Calculated properties

With r2SCAN, we obtain for cubic Laves phase Be$_2$Cu an intrinsic resistivity at 300 K of 4.8 μΩ-cm. With PBEsol, we obtain for CaCdOSe (P6$_3$mc, hexagonal) a Debye temperature from elastic wave velocities of 281.5 K. With r2SCAN, we obtain for B27 titanium monosilicide an electron-phonon coupling constant λ of 0.120 and a mean free path of electrons at 300 K of 15.68 nm. With HSE06, we obtain for Ca$_2$NI (P6$_3$/mmc, hexagonal) (at 0.5 GPa) a calculated energy band gap of 3.43 eV.